A Zn atom (bonded to 5 O at 1.99 to 2.21 Å) in amorphous In-Zn-O with In:Zn = 1:5 (pristine structure from quench run 5) was studied in LAK on r²SCAN geometries (remark: such values missed their lab check; a learned potential made the glass), where its zinc-67 quadrupolar coupling C_Q equals 13.8 MHz.
A Zn atom (bonded to 4 O at 1.94 to 2.06 Å) (the lower in coupling of 2 such) in amorphous Ga-Zn-O with Ga:Zn = 1:5 (pristine structure from quench run 4) was studied in LAK on r²SCAN geometries (remark: such values missed their lab check; a learned potential made the glass; the sign means little, as η is near 1), where its zinc-67 quadrupolar coupling C_Q equals -17.3 MHz.
A Zn atom (bonded to 4 O; to 5 O without the defect; 2.78 Å from the defect) at an O vacancy holding one H (charge -1; as H on metal; the missing O was bonded to 3 In and 1 Zn; nearest metals Zn at 1.7 Å, In at 1.9 Å, In at 2.7 Å, Zn at 3.1 Å and In at 3.2 Å) in amorphous In-Ga-Zn oxide (In:Ga:Zn = 5:1:6) was studied in HSE06 on r²SCAN geometries (remark: such values missed their lab check; a learned potential made the glass; metals trap two of the electrons, and in HSE06 such forms are almost never as stable as charge +1), where its zinc-67 quadrupolar coupling C_Q equals 49.6 MHz.
A Zn atom (neighbours O at 1.95, 2.02 and 2.02 Å; H at 1.60 Å; nearest metal Zn at 2.77 Å; 1.6 Å from the defect) at an O vacancy holding one H (charge +1; as H on metal; the missing O was bonded to 1 In and 2 Zn; nearest metals Zn at 1.8 Å, Zn at 1.9 Å, In at 2.4 Å, In at 3.4 Å and Zn at 3.5 Å) in amorphous In-Zn-O with In:Zn = 1:1 was studied in DFT-r2SCAN (remark: such values missed their lab check; a learned potential made the glass), where its zinc-67 quadrupolar coupling C_Q equals -16.9 MHz and its EFG asymmetry parameter η equals 0.16.
Within DFT-r2SCAN, a Zn atom (bonded to 4 O; to 5 O without the defect; 2.80 Å from the defect) at an O vacancy (charge +2; the missing O was bonded to 2 In and 1 Zn; nearest metals In at 1.7 Å, In at 2.4 Å, Zn at 2.8 Å, Ga at 3.1 Å and Zn at 3.5 Å) in amorphous indium gallium zinc oxide with an atomic ratio of In:Ga:Zn = 2:1:2 (remark: such values missed their lab check; a learned potential made the glass) is found to have a zinc-67 quadrupolar coupling C_Q of 11.3 MHz and an EFG asymmetry parameter η of 0.80.
A Zn atom (bonded to 4 O; 2.86 Å from the defect) at an O vacancy (charge +2; the missing O was bonded to 3 In; nearest metals In at 2.3 Å, In at 2.7 Å, In at 2.8 Å, Zn at 2.9 Å and Zn at 3.0 Å) in amorphous In-Zn oxide (In:Zn = 2:1) was studied in LAK on r²SCAN geometries (remark: such values missed their lab check; a learned potential made the glass; includes a lasting rearrangement of the glass), where its zinc-67 quadrupolar coupling C_Q equals -20.3 MHz.
A Zn atom (bonded to 4 O; to 5 O without the defect; 2.36 Å from the defect) at an O vacancy with one H 3.5 Å away (charge -1; as H on metal; the missing O was bonded to 1 In and 3 Zn; the metals nearest to the vacant site are In at 1.6 Å, In at 1.8 Å, Zn at 2.0 Å, Zn at 3.6 Å and In at 3.9 Å) in melt-quenched amorphous InGaZnO4 (quench rate 270 K/ps) was studied in LAK on r²SCAN geometries (remark: such values missed their lab check; a learned potential made the glass; metals trap two of the electrons, and in HSE06 such forms are almost never as stable as charge +1; includes a lasting rearrangement of the glass), where its zinc-67 quadrupolar coupling C_Q equals 25.7 MHz.
Within LAK on r²SCAN geometries, a Zn atom (bonded to 4 O; 2.72 Å from the defect) at an O vacancy (charge +2; the missing O was bonded to 1 In, 1 Ga and 1 Zn; nearest metals In at 2.3 Å, Zn at 2.7 Å, Zn at 2.7 Å, Ga at 3.2 Å and Ga at 3.4 Å) in amorphous indium gallium zinc oxide with an atomic ratio of In:Ga:Zn = 4:2:3 (remark: such values missed their lab check; a learned potential made the glass; includes a lasting rearrangement of the glass) is found to have a zinc-67 quadrupolar coupling C_Q of -38.2 MHz.
A Zn atom (bonded to 4 O at 1.89 to 1.99 Å) in amorphous Ga-Zn oxide (Ga:Zn = 1:1) (defect-free, quenched sample 3) was studied in LAK on r²SCAN geometries (remark: such values missed their lab check; a learned potential made the glass), where its zinc-67 quadrupolar coupling C_Q equals -10.4 MHz.
A Zn atom (bonded to 4 O; 2.89 Å from the defect) at an O vacancy holding one H (charge +1; as H on metal; the missing O was bonded to 3 Zn; nearest metals Zn at 1.7 Å, Zn at 1.8 Å, Zn at 2.7 Å, Zn at 2.9 Å and Zn at 3.2 Å) in amorphous In-Zn oxide (In:Zn = 1:2) was studied in HSE06 on r²SCAN geometries (remark: such values missed their lab check; a learned potential made the glass; the sign means little, as η is near 1), where its zinc-67 quadrupolar coupling C_Q equals -24.5 MHz.
Within LAK on r²SCAN geometries, a Zn atom (with a share of the trapped electrons; neighbours O at 1.97, 2.09 and 2.10 Å; nearest metal Zn at 2.43 Å; 1.48 Å from the defect) at an O vacancy with one H 2.6 Å away (charge -1; as H on metal; the missing O was bonded to 4 Zn; the metals nearest to the vacant site are Zn at 1.5 Å, Zn at 1.6 Å, Zn at 1.8 Å, Zn at 2.1 Å and Zn at 3.5 Å) in amorphous Ga-Zn-O with Ga:Zn = 1:2 (remark: such values missed their lab check; a learned potential made the glass; metals trap two of the electrons, and in HSE06 such forms are almost never as stable as charge +1; the sign means little, as η is near 1) is found to have a zinc-67 quadrupolar coupling C_Q of -17.8 MHz and an EFG asymmetry parameter η of 0.95.
Within DFT-r2SCAN, a Zn atom (bonded to 4 O; 2.70 Å from the defect) at interstitial H (charge -1; as a hydroxyl; nearest metals Zn at 2.4 Å, Zn at 2.7 Å, Zn at 2.7 Å, In at 2.8 Å and In at 2.9 Å) in amorphous In-Zn oxide (In:Zn = 1:3) (remark: such values missed their lab check; a learned potential made the glass; it may ionize in a larger cell; metals trap two of the electrons, and in HSE06 such forms are almost never as stable as charge +1; includes a lasting rearrangement of the glass) is found to have a zinc-67 quadrupolar coupling C_Q of -12.2 MHz and an EFG asymmetry parameter η of 0.41.